Calculated properties

hexagonal Mo1 N2 Zr1 (P63/mmc, hexagonal), at 4 gigapascals
functional: DFT-PBEsol
average DOS within approximately ±0.2 eV of the Fermi level: 0.602 states/eV per atom

SrIn2P2 (P63/mmc), +1.5% uniaxial strain along [0001]
functional: DFT-PBEsol
hole effective mass m_h* harmonically averaged over directions: 0.089 m0
energy relative to the unstrained structure: 1.613 meV atom⁻¹
uniaxial stress (tension positive): 1.368 GPa

AgAlTe2 (I-42d), +1.5% biaxial strain in the (001) plane
functional: PBE+D3(BJ)
conduction-band effective mass: 0.12 m0

WReS3Te (P3m1)
functional: DFT (r2SCAN)
total magnetic moment per atom: 0.1 Bohr magnetons per atom

CuAu-ordered GaAlAs2 (P-4m2, tetragonal)
functional: B3PW91
calculated minimum vertical band gap: 2.193 eV

CdGeO3 (R-3c), -2% biaxial strain in the (0001) plane
functional: DFT-PBEsol
lowest ω_opt(Γ) (< 0 if imaginary): 41.92 1/cm
orientationally averaged electronic relative permittivity ε_r,∞: 4.984
isotropically averaged refractive index n(λ → ∞): 2.233

trigonal C6 Nb1 Si5 (P3m1, trigonal)
functional: GFN1-xTB (tight binding)
volume: 12 A^3/atom

rhombohedral C1 Hf1 Nb1 Si1 (R3m, rhombohedral)
functional: LAK
average DOS within approximately ±0.2 eV of the Fermi level: 0.604 states/eV per atom
⟨v_F⟩: 4.032 10⁵ m/s

hexagonal As1 Ca3 Cu3 P1 Sb1 (P-6, hexagonal)
functional: MACE-MPA-0 (machine-learned potential)
volume: 20 A^3/atom

monoclinic Cu1 Ga1 S1 Se1 (Cc, monoclinic), (100) in-plane biaxial strain of +2.4%
functional: DFT-PBE
remark: doubtful: the gap is so narrow that the bands may be inverted
hole effective mass m_h* harmonically averaged over directions: 0.414 m0

tetragonal As3 Mn2 Sr2 Zn1 (I4mm, tetragonal)
functional: DFT (r2SCAN)
remark: not the ground state
total magnetic moment per atom: 0.8 Bohr magnetons per atom

rhombohedral Hf1 O6 Sn1 Zn2 (R3, rhombohedral)
functional: DFT-PBE
remark: doubtful
hole effective mass m_h* harmonically averaged over directions: 3.089 m0